r2SCAN ΔSCF on r2SCAN+rVV10 geometries predicts that a surface Zr atom (bonded to 6 O, and to Cl of the adsorbate; 1.5 Å below the adsorbate-free surface's top heavy atom) beside intact adsorbed SiH2Cl2 on hydroxylated monoclinic ZrO₂ (1̄11) facet with 4.5 μ-OH groups per nm² (adsorbed at a surface density of 0.75 × 10¹⁴ per cm²) (remark: its lab check passed, but had no case like this; its calibration, in a metal, may not carry over; at best metastable, as a reacted form is lower; a bond of the surface opens; less sure for a transition metal in a compound) has a core-level Zr 3d5/2 binding energy (from the vacuum level of the adsorbate-free surface, calibrated to one measured line) of 186.23 eV.